{"formula": "Ti/Al(111) (single adatom, 3% biaxial tensile strain)", "xc": "transition-state theory on PBEsol with r²SCAN+rVV10's prefactor", "remark": "not checked against measurements; the prefactor is assumed, and may be tenfold off", "exchange frequency per pathway with a surface atom at 25 °C [s⁻¹]": 1.5e+08, "exchange frequency per pathway with a surface atom at 100 °C [s⁻¹]": 1.1e+09, "exchange frequency per pathway with a surface atom at 250 °C [s⁻¹]": 1.1e+10, "exchange frequency per pathway with a surface atom at 400 °C [s⁻¹]": 4e+10}
{"formula": "cubic BAs", "case": "Mo(B) center, defect charge of -1", "xc": "HSE06 (partly with r²SCAN force constants) + T-matrix", "remark": "not checked against measurements; from a small supercell, whose images affect the defect strongly", "lowest-lying phonon scattering resonance frequency, phase-shift derived, sharp or broad [THz]": 3.1}
{"formula": "cubic Y₂O₃", "sg": "Ia3̄", "case": "Hf(Y) center, Y site in a shell of 6 O, mean radius 2.28 Å, charge states 0 and -1 with net moments of 1 μB and 0 μB respectively, the 0 state being metastable", "xc": "DD-r²SCAN", "ΔQ (0/-1) [amu^½ Å]": 4.63, "maximum atomic displacement between charge states 0 and -1 [Å]": 0.36}
{"formula": "bare Co(0001)", "case": "ordered monolayer of the phosphonic acid C10H6F17O3P (R-PO(OH)2 → RPO3H* + ½ H2, R = 1H,1H,2H,2H-perfluorodecyl), 3.17 molecules per nm², 1 per cell", "xc": "r²SCAN+rVV10 on rev-vdW-DF2 geometries", "remark": "not checked against measurements; uncertain by about 0.2 μB", "change in slab spin moment due to the molecular overlayer (ferromagnetic state) [μB per molecule]": 0.5}
{"formula": "amorphous gallium-zinc oxide (2:1 Ga:Zn)", "case": "Ga atom (bonded to 4 O at 1.79 to 1.90 Å), non-defective cell, melt-quench realization 4", "xc": "DFT (r2SCAN)", "remark": "such values missed their lab check; a learned potential made the glass", "C_Q (e²qQ/h) of ⁷¹Ga [MHz]": -23.5, "electric field gradient asymmetry parameter": 0.23}
{"formula": "clean InN(0001)-2×2 with In adatoms", "case": "reaction HCl(g) → Cl* + H* (dissociative adsorption; Cl goes to the In adatom and H to the In rest atom) at an adatom and the nearest rest atom (bare In and bare In), 1.30 nm² cell", "xc": "r²SCAN+rVV10", "remark": "this method missed its lab check on barriers; a barrierless path may exist; the path was followed in a higher electronic state", "transition state energy with respect to the isolated reactants [eV]": -0.07}
{"formula": "tetragonal Ti₂N", "sg": "P4₂/mnm", "case": "B bound to the N vacancy, B adjacent to 6 Ti", "xc": "DFT (r2SCAN)", "remark": "rough, from a coarse k-mesh", "relaxation volume [Å3]": 5.9}
{"formula": "Ru_i in amorphous WO₃", "case": "most stable site in each amorphous cell, cell-averaged", "xc": "DD-PBE0 on r²SCAN geometries", "remark": "not checked against measurements; a learned potential made the glass; this method may prefer other sites", "E(3+/2+) - E_VBM [eV]": 3.44}
{"formula": "amorphous gallium-zinc oxide (5:1 Ga:Zn)", "case": "O atom (bonded to 3 Ga and 1 Zn; to 3 Ga without the defect; 3.94 Å from the defect) at an O vacancy (charge +2; the missing O was bonded to 2 Ga and 1 Zn; nearest metals Ga at 2.1 Å, Ga at 2.5 Å, Zn at 2.6 Å, Ga at 2.9 Å and Ga at 3.3 Å)", "xc": "LAK on r²SCAN geometries", "remark": "such values missed their lab check; a learned potential made the glass; includes a lasting rearrangement of the glass", "¹⁷O C_Q [MHz]": 4.24}
{"formula": "protonolysis reaction Mo(NH₂)₂Cl₃(g) + NH₃(g) → Mo(NH₂)₃Cl₂(g) + HCl(g)", "xc": "transition-state theory with Eckart tunneling on CCSD(T)//ωB97X-D3(BJ)", "remark": "the same calculation in ωB97M-V missed its lab check on rates; its basis overbinds saddles with such heavy atoms, so the barrier is probably too low", "log10(k_∞/cm³ molecule⁻¹ s⁻¹) at 100 °C": -15.3, "log10(k_∞/cm³ molecule⁻¹ s⁻¹) at 200 °C": -14.9, "log10(k_∞/cm³ molecule⁻¹ s⁻¹) at 300 °C": -14.7, "log10(k_∞/cm³ molecule⁻¹ s⁻¹) at 400 °C": -14.5}
{"formula": "the transition state in the aqueous cleavage of the Ge-Ge bond of GeH2(GeH3)-GeH3 (a cluster model of germanium) by HF2⁻", "case": "2 further explicit waters, etchant at 1 mol/L, direct path with no adduct; at this point: 2 Ge-F bonds form, Ge-Ge breaks and H transfer", "xc": "B3LYP-D4/C-PCM", "germanium–germanium separation along the bond to the leaving group [Å]": 3.855, "imaginary frequency (absolute value) [1/cm]": 35}
{"formula": "gas-phase ligand exchange between WBr₅ and Al(CH₃)₂Cl to form WBr₄Cl and Al(CH₃)₂Br", "xc": "r²SCAN-D4//ωB97X-D3(BJ)", "remark": "not checked against measurements; strong spin-orbit coupling is left out", "enthalpy change from reactants to products at 298 K [kJ/mol]": 0.5}